formula & symmetry & case & lab value & method & remark & conduction band minimum below the vacuum level [eV] \\
\hline
SrS & - & (001) film, about 9 Å thick, with Pb for the outermost Sr & - & optB88-vdW & - & 3.44 \\
TiGeO$_4$ & No. 113 & (001)-oriented surface, film thickness 5.9 Å & - & r2SCAN & - & 4.97 \\
PtS & - & (101) film, about 9 Å thick, with Se for the outermost S & - & PBEsol & - & 5.04 \\
wurtzite ZnS & No. 186 & (10$\bar{1}$0)-oriented surface, film thickness 6.6 Å & ZnS (zincblende, F-43m): electron affinity 3.9 eV & HSE06@PBE & - & 3.20 \\
AgP$_2$VSe$_6$ & No. 5 & two-dimensional crystal, 2-layer & - & r2SCAN+D3(BJ) & doubtful: the cells may differ in a second way, such as a distortion that only some of them made, so their differences needn't come from the stated change & 4.96 \\
GaAlNP & No. 156 & (11$\bar{2}$0)-oriented surface, film thickness 5.2 Å & - & PBEsol & - & 4.21 \\
TiSn$_2$S$_6$ & - & two-dimensional crystal & - & WC & - & 5.84 \\
CdZnSSe & P3m1 & (11-20) surface, 6.1 Å film & - & LDA & - & 4.17 \\
ordered Sn$_{0.25}$Ge$_{0.75}$ & No. 160 & (11$\bar{2}$0)-oriented surface, 8.5-Å-thick slab passivated with hydrogen & - & r2SCAN & - & 3.75 \\
MgSn$_2$O$_3$ & No. 11 & (010)-oriented surface, film thickness 8.0 Å & - & HSE06@PBE & - & 2.95 \\
NaNbCl$_6$ & No. 14 & two-dimensional crystal, 1 ML & - & HSE06@PBE & - & 4.68 \\
NiGa2S4 & - & In substituting for Ga in a sheet, 1 in 8 & - & r2SCAN & not the ground state & 3.89 \\
GeSc2SeTe3 & Imm2 & (100) surface, 11.6 Å film & - & LDA & - & 4.52 \\
GeHfO4 & P63mc & (10-10) surface, 5.2 Å film & - & PBE & - & 4.65 \\
Al$_2$NP & No. 156 & (11$\bar{2}$0)-oriented surface, film thickness 5.2 Å & - & revPBE & - & 3.80 \\
CdBiO$_2$Cl & - & neutral cadmium monovacancy in a sheet, supercell size: 20 atoms & - & SCAN & - & 6.03 \\
ordered GaTe$_{0.75}$Se$_{0.25}$ & - & two-dimensional crystal & - & PBE+D3(BJ) & doubtful & 4.01 \\
ilmenite CdSnO$_3$ & No. 148 & (11$\bar{2}$0)-oriented surface, film thickness 11.0 Å & - & PBE & - & 5.65 \\
KYF4 & R-3m & (11-20) surface, 7.9 Å film & - & PBEsol & - & 1.16 \\
alpha-SnO & P4/nmm & sheet, 4 layers & SnO (P4/nmm): electron affinity 3.8 eV (printed film about 4 nm thick, UPS) & LDA & - & 4.25 \\
GaS & - & arsenic substitutional on sulfur in a sheet, doped with 5.56% arsenic, biaxially strained in-plane by +1.2% & - & AM05 & - & 5.47 \\
ordered MgS$_{0.6}$Se$_{0.4}$ & No. 8 & (010)-oriented surface, film thickness 6.1 Å & - & HSE06 & - & 2.82 \\
Sb2SeTe2 & R3m & sheet, 1 layer & - & PBE+D4 & doubtful & 4.55 \\
PbSnSTe & No. 160 & (11$\bar{2}$0)-oriented surface, film thickness 4.4 Å & - & PBE0@PBE & - & 3.01 \\